With DFT (PBEsol), we obtain for RbTlO [R3m, no. 160] (remark: without LO-TO splitting) a highest-frequency Γ mode without LO–TO splitting of 337 cm^-1.
With DFT (PBEsol), we obtain for In₃Ga₃N₄As₂ [P3m1, no. 156] (remark: without LO-TO splitting) a highest-frequency Γ mode without LO–TO splitting of 610 cm^-1.
Calculations on Nb₅Ta [C2/m, no. 12] with DFT (PBEsol) (remark: without LO-TO splitting) yield a highest-frequency Γ mode without LO–TO splitting of 196 cm^-1.
Calculations on CaBi₂SnO₆ [R3, no. 146] (+1% uniaxial deformation along [112̄0], cell otherwise fixed) with DFT (PBEsol) (remark: without LO-TO splitting) yield a highest-frequency Γ mode without LO–TO splitting of 587 cm^-1.
With DFT (PBEsol), we obtain for Nb₈Ir [I4/mmm, no. 139] (remark: without LO-TO splitting) a highest-frequency Γ mode without LO–TO splitting of 235 cm^-1.
Calculations on TaPd₂Ni [P4/mmm, no. 123] (biaxially strained by -3.6% in the (001) plane) with HSE03 (remark: without LO-TO splitting) yield a highest-frequency Γ mode without LO–TO splitting of 264 cm^-1.
Calculations on Sn₂Ge₅Si [P3m1, no. 156] (+3% uniaxial deformation along [0001], cell otherwise fixed) with DFT (PBEsol) (remark: without LO-TO splitting) yield a highest-frequency Γ mode without LO–TO splitting of 344 cm^-1.
With r2SCAN meta-GGA, we obtain for MgZn₄SSe₄ [I4̄m2, no. 119] (remark: without LO-TO splitting) a highest-frequency Γ mode without LO–TO splitting of 347 cm^-1.